Bi1 Y1 Zr1 [I4/mmm], Sb$_{Bi}$ defect, 1 in 10 by r²SCAN+rVV10 => substitution energy -0.76 eV
Cu1 In2 S2 Se2 [C2], As$_{Se}$ defect, 1 in 10 by PBEsol => substitution energy 0.97 eV
RbCl2F [Cm], S substituting for F, 1 in 9 by SevenNet-0 (machine-learned potential) => substitution energy 2.13 eV
CoNiSi4 [Pmmn], Al substituting for Co, 1 in 4 by PBEsol => substitution energy 3.96 eV
Y4SiSeS2 [P2/m], Hf substituting for Y (next to 3 S, 1 Se and 2 Si), 1 in 16 by r²SCAN+SOC (remark: doubtful: it includes the strain energy of another functional's geometry) => substitution energy 1.74 eV
La1 Ru4 Y1 [F$\bar{4}$3m], Pt$_{Ru}$ defect, 1 in 16 by HSE06 (remark: doubtful: it includes the strain energy of another functional's geometry) => substitution energy -1.80 eV
Co1 Rh3 Ti4 [P4/mmm], Zr$_{Ti}$ defect (13-fold site), 1 in 16 by PBEsol => substitution energy 0.36 eV
Mo2V2S5Te3 [Cm], Se substituting for Te (site 3 of 3), 1 in 6 by r²SCAN+D3(BJ)-ATM => substitution energy -0.87 eV